| Compound | Symmetry | System | Functional | Remark | Result |
|---|---|---|---|---|---|
| Fe6V7 (10-11) | R-3m | 11.9 Å film | DFT (r2SCAN) | doubtful | surface energy 2.7 J/m2 |
| La3O7Sb | Cmcm | neutral H interstitial defect (H_i), 44-atom cell, from the pure elements | DFT (PBEsol) | - | formation energy 1.3 eV |
| Pd6AuSb2 | C2/m | neutral Au vacancy, 36-atom cell, from the pure elements | DFT (r2SCAN) | - | formation energy -0.1 eV |
| BInP2 | P3m1 | - | DFT (PBEsol) | - | formation energy 0.1 eV/atom |
| Ba3Fe2PbO9 | P-3m1 | neutral Pb-on-Fe antisite, 30-atom cell | DFT (r2SCAN) | - | density of states within about 0.4 eV of the Fermi level 0.070 states/eV per atom; spin polarisation near the Fermi level 89.30 %; net spin moment of the cell 12 μB; largest spin moment on one atom 3.428 μB |
| HfS8Ti3 | R-3m | - | hybrid DFT (HSE06) | doubtful: it includes the strain energy of another functional's geometry | energy of mixing from TiS2 and HfS2 in the Fd-3m structure 6.293 meV/atom |
| CuGaZr4 (101) | P4/mcc | 6.1 Å film | hybrid DFT (HSE06) | - | density of states within about 0.2 eV of the Fermi level 0.824 states/eV per atom |
| HfGeO4 | I41/amd | neutral O vacancy, 36-atom cell, from the pure elements | SevenNet-l3i5 (machine-learned potential) | - | formation energy 3.5 eV |
| Co2Rh9Zn | P4/mmm | - | r²SCAN+rVV10 | - | density of states within about 0.4 eV of the Fermi level 1.028 states/eV per atom; spin polarisation near the Fermi level -24.25 %; largest spin moment on one atom 2.253 μB |
| BaO9PbSr2Zr2 | P3m1 | - | MACE-MPA-0 (machine-learned potential) | doubtful: the cell and its end members may not have kept one structure | energy of mixing from Ba3Zr2PbO9 and Sr3Zr2PbO9 in the P-3m1 structure -0.566 meV/atom |
| Pd5SeZn | P4/mmm | - | HISS | - | density of states within about 0.4 eV of the Fermi level 0.206 states/eV per atom |
| ilmenite-type calcium metastannate | - | substitutional Sc on the Sn site (Sc_Sn), 1 in 8 | DFT-LDA | doubtful: it includes the strain energy of another functional's geometry | substitution energy -2.0 eV |
| 6H hexagonal perovskite Ba3O9SrTa2 | - | neutral Sr on the Ta site (Sr_Ta), 30-atom cell | hybrid DFT (HSE06) | - | net spin moment of the cell 3 μB; largest spin moment on one atom 0.839 μB |
| InN2Sc (11-20) | P3m1 | 7.1 Å film | N12 | - | electron affinity 3.1 eV |
| MoNb3Ru | Cmcm | - | vdW-DF-cx | - | density of states within about 0.2 eV of the Fermi level 0.473 states/eV per atom |
| Te4Zr5 | I4/m | substitutional B on the Te site (B_Te), 1 in 12 | DFT (r2SCAN) | - | lattice constant a 10.88 Å; lattice constant c 3.839 Å; mean distance from the doped site to its 6 nearest neighbours 2.564 Å; change in volume per atom -0.712 % |
| NO2SrTa | I4cm | substitutional Ba on the Sr site (Ba_Sr), 1 in 8 | r²SCAN+D3(BJ)-ATM | - | substitution energy 0.4 eV |
| BiMg5Rh6 | C2/m | neutral Mg vacancy (V_Mg) (site 1 of 3), 36-atom cell, from the pure elements | vdW-DF-C09 | doubtful: it includes the strain energy of another functional's geometry | formation energy 3.4 eV |
| AsPd2 | Cc | neutral Pd on the As site (Pd_As) (8-fold site), 36-atom cell, As-rich | SOGGA | doubtful: it includes the strain energy of another functional's geometry | formation energy 2.5 eV |
| AuCdSn | F-43m | - | DFT (r2SCAN) | - | calculated band gap 0.0 eV |
| La3Pt2Si4 | C2/m | - | DFT (PBEsol) | - | density of states within about 0.4 eV of the Fermi level 0.600 states/eV per atom |
| CuOSeY | P4/nmm | - | hybrid DFT (HSE06) | - | electron effective mass 0.26 m_e |
| Au2CaSe4Si | I222 | - | DFT (PBEsol) | - | lattice constant a 6.466 Å; lattice constant b 7.094 Å; lattice constant c 8.645 Å; density 6.516 g/cm³; mean distance to the nearest neighbour 2.415 Å; mean distance from Au to its 2 nearest neighbours 2.435 Å |
| AlBInP3 (11-20) | P3m1 | 3.7 Å film | DFT (r2SCAN) | - | ionization potential 5.8 eV |
| Al2AuGaLa (100) | Imm2 | 8.6 Å film | HSE03 | - | calculated band gap 0.0 eV |
| MgSe2Zn | P-6m2 | - | DFT (r2SCAN) | - | calculated band gap 0.5 eV |
| AlIn3P3Sb | Cm | - | hybrid DFT (HSE06) | - | calculated widest gap near the Fermi level 1.073 eV; calculated gap between filled and empty levels 1.073 eV |
| calcium monoaluminate (CaAl2O4) | P2_1/m | (010) facet, 9.4 Å film | HSEsol | - | calculated smallest direct gap 5.418 eV |
| Cd2Hg3Te7Zn2 | Cm | substitutional Se on the Te site (Se_Te) (site 3 of 7), 1 in 21 | hybrid DFT (HSE06) | - | calculated widest gap near the Fermi level 0.553 eV; calculated gap between filled and empty levels 0.553 eV |
| Al6CoNi3Ru2 | P3m1 | neutral Ni vacancy (V_Ni) (site 1 of 3), 36-atom cell, from the pure elements | r²SCAN+rVV10 | - | formation energy 0.8 eV |
| F8Sn2Zr | C2/m | two-dimensional crystal, 1 layer | DFT-LDA | - | electron affinity 2.4 eV |
| IrAg2CuAl4 | P3m1 | - | hybrid DFT (HSE06) | - | density of states within about 0.4 eV of the Fermi level 0.211 states/eV per atom |